First-principles data

| Compound | Symmetry | Case | Functional | Remark | Result |
|---|---|---|---|---|---|
| wurtzite aluminium nitride | No. 186 | (Be_Al + V_Al) complex, net spin 0 μB at charge -2 and 1 μB at charge -3 | HSE06 hybrid DFT | the spin is unsure; may be a broken-symmetry spin state; the pair isn't bound at some charges | transition level above valence band (-2/-3) 2.82 eV; transition level below conduction band (-2/-3) 2.78 eV |
| beta-trisilicon tetranitride | - | Se_N defect, on the 2c site with 3 Si neighbours at a mean 1.73 Å | r2SCAN meta-GGA | - | Bader charge of the Se atom (defect charge +2) -1.08 e; Bader charge of the Se atom (defect charge +1) -1.52 e; Bader charge of the Se atom (defect charge -1) -1.38 e |
| Si(111), with one H on each top Si atom | - | etch step (*Si)GeH3 + HF(g) → *SiH + GeH3F(g) (HF breaking the last Ge-Si back bond), 1.15 nm² cell | ωB97M-V//r²SCAN+rVV10 | r2SCAN+rVV10 missed its lab check on barriers | activation barrier (from the adsorbed state) 2.07 eV; transition-state energy (relative to the separated reactants) 1.94 eV; reverse barrier (from the adsorbed products) 2.10 eV |
| the aqueous cleavage of the Si-Si bond of SiH2(OH)-SiH2OH (a cluster model of silicon) by F⁻ | - | 3 further explicit waters, etchant at 1 mol/L, associative path | DLPNO-CCSD(T)/CBS//B3LYP-D4 plus ωB97M-V/SMD solvation | this method missed its lab check | Gibbs energy of the reactant complex relative to the separated reactants (25 °C) 15.7 kJ/mol; Gibbs energy of the first transition state relative to the separated reactants (Si-F forms, 25 °C) 39.3 kJ/mol; Gibbs energy of the first intermediate relative to the separated reactants (adduct, 25 °C) 31.6 kJ/mol; Gibbs energy of the second transition state relative to the separated reactants (Si-Si breaks, 25 °C) 73.8 kJ/mol; Gibbs energy of the second intermediate relative to the separated reactants (with the bond broken and a new group on the center, 25 °C) 55.9 kJ/mol; Gibbs energy of the product complex relative to the separated reactants (25 °C) -92.9 kJ/mol |
| YNiAl4 | No. 63 | r2SCAN structure, axes a < c < b | r²SCAN with spin–orbit coupling | - | ballistic conductance per area (across the (001) plane) 0.483 ×10¹⁵ S/m²; ballistic conductance per area (across the (100) plane) 0.540 ×10¹⁵ S/m²; ballistic conductance per area (across the (010) plane) 0.303 ×10¹⁵ S/m²; ballistic conductance per area (across the (110) plane) 0.527 ×10¹⁵ S/m²; ballistic conductance per area (across the (101) plane) 0.531 ×10¹⁵ S/m²; ballistic conductance per area (across the (011) plane) 0.455 ×10¹⁵ S/m² |
| gaseous TiCpF | - | name: (cyclopentadienyl)fluorotitanium | ωB97X-D3(BJ) | - | shortest Ti-C distance (center to ligand) 2.326 Å; longest Ti-C distance (center to ligand) 2.389 Å; Ti-F distance 1.849 Å; Cp-Ti-F angle 176 degrees |
| CaF2 | Fm-3m | Al on Ca's site | DD-RSH-CAM | the host's gap may be too wide; this method missed its lab check | transition level above valence band (+1/-1) 10.99 eV; transition level below conduction band (+1/-1) 2.35 eV |
| H2O + GeH2(OH)(GeH3) reaction yielding GeH4 + GeH2(OH)2 in water | - | undissociated molecules at 1 mol/L in pure water, no explicit solvent | ωB97M-V/C-PCM//B3LYP-D4 | checked against only a few measurements | Gibbs energy of reaction at 25 °C -21.2 kJ/mol |
| bare Co(0001) | - | surface Co atom (bonded to 9 Co, and to 2 F of the adsorbate; 0.2 Å above the adsorbate-free surface's top heavy atom) beside reacted NF3 (split into N (on Co) and 3 × F (on Co)), coverage 1.19 per nm² | r²SCAN ΔSCF on r²SCAN+rVV10 geometries | its lab check passed, but had no case like this; other products may be lower; about the mean of a spin-split line | core-level Co 2p3/2 binding-energy shift (relative to the substrate's own line) -0.13 eV; initial-state part of the Co 2p3/2 shift (relative to the substrate's own line) -0.17 eV; final-state (screening) part of the Co 2p3/2 shift (relative to the substrate's own line) 0.04 eV |
| β-Ga2O3 (C2/m) containing Ge_Ga defects at 6.3×10²⁰ cm⁻³ (1.67% of all Ga sites) | - | periodic array of neutral dopants, site beside 4 O, at the undoped r2SCAN lattice, site symmetry m, no spin-orbit coupling | LAK on r²SCAN geometries | the same calculation in HSE06 missed its lab check; another form is close in energy, and other methods may prefer it | rise of the absorption edge (undoped host with as many electrons in rigid bands) 0.828 eV; optical effective mass (undoped host with as many electrons in rigid bands) 0.393 m_e; unscreened plasma energy (undoped host with as many electrons in rigid bands) 1.49 eV |
| amorphous InGaZnO4 (cooled at 270 K/ps) | - | O atom (bonded to 2 In and 1 Zn; to 2 In and 2 Zn without the defect; 3.03 Å from the defect) at an O vacancy holding one H (charge -1; as H on metal; the missing O was bonded to 1 In, 1 Ga and 2 Zn; nearest metals Zn at 1.8 Å, In at 2.0 Å, Ga at 2.2 Å, Zn at 2.3 Å and In at 3.4 Å) | HSE06 on r²SCAN geometries | such values missed their lab check; a learned potential made the glass; it may ionize in a larger cell; metals trap two of the electrons, and in HSE06 such forms are almost never as stable as charge +1; includes a lasting rearrangement of the glass | quadrupole coupling C_Q of ¹⁷O 4.37 MHz |
| α-cristobalite SiO2(101) with 4.9 single silanols per nm² | - | surface O atom (bonded to Si, and to Hf of the adsorbate; 0.3 Å below the adsorbate-free surface's top heavy atom) beside the adsorbed product of the step O-Hf(NEt2)3* → O-Hf(NHEt)(NEt2)2* + CH2=CH2 (earlier: Hf(NEt2)4 binds at O-H and loses NEt2 as HNEt2), coverage 0.61 per nm² | r²SCAN ΔSCF on r²SCAN+rVV10 geometries | its lab check passed, but had no case like this; the product may have lower forms | core-level O 1s binding energy (from the vacuum level of the adsorbate-free surface, calibrated to one measured line) 536.33 eV; core-level O 1s binding-energy shift (relative to the substrate's own line) -1.64 eV; initial-state part of the O 1s shift (relative to the substrate's own line) -0.95 eV; final-state (screening) part of the O 1s shift (relative to the substrate's own line) -0.69 eV |
| bare Rh(111) | - | surface Rh atom (bonded to H and 9 Rh; level with the adsorbate-free surface's top heavy atom; one of 4 alike) beside reacted SiH2Cl2 (split into Cl2Si (on Rh) and 2 × H (on Rh)), coverage 1.01 per nm² | r²SCAN ΔSCF on r²SCAN+rVV10 geometries | its lab check passed, but had no case like this; other products may be lower | core-level Rh 3d5/2 binding energy (from the Fermi level, calibrated to one measured line) 306.80 eV; core-level Rh 3d5/2 binding-energy shift (relative to the substrate's own line) -0.42 eV; initial-state part of the Rh 3d5/2 shift (relative to the substrate's own line) -0.47 eV; final-state (screening) part of the Rh 3d5/2 shift (relative to the substrate's own line) 0.05 eV |
| gas-phase dissociative electron attachment e⁻ + InH2(NEt2) → InH2⁻ + NEt2 | - | - | ωB97M-V//ωB97X-D3(BJ) | not checked against measurements | thermochemical threshold energy at 0 K 1.29 eV |
| amorphous In-Ga-Zn oxide (In:Ga:Zn = 1:3:2) | - | 16 O atoms (those within 4 Å of the defect) at an O vacancy holding one H (charge -1; as H on metal; the missing O was bonded to 1 In and 2 Ga; nearest metals Ga at 1.5 Å, Ga at 1.7 Å, In at 2.7 Å, Zn at 3.1 Å and In at 3.5 Å) | r2SCAN meta-GGA | not checked against measurements; a learned potential made the glass; metals trap two of the electrons, and in HSE06 such forms are almost never as stable as charge +1; without the cell's charged background, about 0.2 eV higher per unit of positive charge | mean initial-state O 1s binding-energy shift (relative to the same atoms without the defect) -0.27 eV |
| H interstitial near the amorphous HfO2/amorphous In2O3 interface | - | 6.8 Å into the amorphous In2O3 from interface 2, bonded to 1 O at charge +1, bonded to 2 In at charge -1 | HSE06 hybrid DFT | one site in one model; a metastable level; not converged with the cell's size; its depth differs with its charge; this method missed its lab check; includes rebonding | vertical level above valence band of amorphous In2O3 (charge -1 to 0) 0.30 eV; relaxation energy after the vertical transition (charge -1 to 0) 1.47 eV; mass-weighted displacement ΔQ between the charge states (0/-1) 18.0 amu^½ Å |
| moly disilicide | No. 139 | Ar_Si defect | DFT (PBEsol) | not checked against measurements | formation energy relative to that of Ar's most stable site (extreme Mo-rich limit, where a native defect costs no energy) 0.00 eV; formation energy relative to that of Ar's most stable site (extreme Si-rich limit, where a native defect costs no energy) 2.25 eV; formation energy relative to that of Ar's most stable site (chemical potentials midway between their two extremes) 0.00 eV |
| SiO2 on Si(001) under 1.5% biaxial tension | - | Si dangling bond (backed by three Si, a model of the Pb1 centre) near the interface, 1.1 Å into the Si from interface 1 | r2SCAN meta-GGA | one site in one model; shallow levels aren't counted | stable charge across the gap of Si 0.00 e |
| gaseous RuHCl⁻ | - | quartet, anion of: chlorohydridoruthenium | ωB97X-D3(BJ) | - | harmonic wavenumber (mode 1 of 4 in ascending order) 223 cm-1; harmonic wavenumber (mode 2 of 4 in ascending order) 227 cm-1; harmonic wavenumber (mode 3 of 4 in ascending order) 296 cm-1; harmonic wavenumber (mode 4 of 4 in ascending order) 1639 cm-1 |
| appearance of H⁺ from gaseous SiH(SiH3)2 under electron impact (co-products: Si(SiH3)2 + 2 e⁻) | - | - | B2GP-PLYP-D3(BJ)//ωB97X-D3(BJ) | not checked against measurements | thermochemical threshold energy at 0 K 16.65 eV |
| step from cyclo[C(CC)CCC(CH)CHCH]* and O* (initial state) to cyclo[C(C)CCC(CC)CHCH]* and OH* (final state) on the Ru(10-15) facet | - | - | rev-vdW-DF2 | - | C-H distance in the transition state (breaking bond) 1.43 Å; H-O distance in the transition state (forming bond) 1.22 Å; magnitude of the transition state's imaginary frequency (rigid slab) 1551 cm-1; net Bader charge on the adsorbate in the transition state -2.33 e; zero-point correction to the forward barrier -0.15 eV |
| 5-layer stack of BN in Ab Bc Cb Bc Ab stacking | - | sites lettered from the bottom, anions in capitals | rev-vdW-DF2 | not checked against measurements | lattice constant (fixed at the lone layer's) 2.509 Å; interlayer binding energy (per interface) 21.21 meV/Å²; electrostatic potential step (vacuum above minus below) 0.0 mV; out-of-plane 2D polarization (positive upward) 0.000 pC/m |
| Al3Sc | Pm-3m | off-center Ni on Sc's site | RPBE | not checked against measurements | formation energy relative to that of Ni's most stable site (extreme Al-rich limit, where a native defect costs no energy) 0.00 eV; formation energy relative to that of Ni's most stable site (extreme Sc-rich limit, where a native defect costs no energy) 2.73 eV; formation energy relative to that of Ni's most stable site (chemical potentials midway between their two extremes) 1.25 eV |
| breakup of the free TiCl3(OCH2CF3)⁻ ion into separated TiCl3 and OCH2CF3⁻ fragments | - | - | ωB97M-V//ωB97X-D3(BJ) | not checked against measurements | dissociation energy at 0 K 4.17 eV |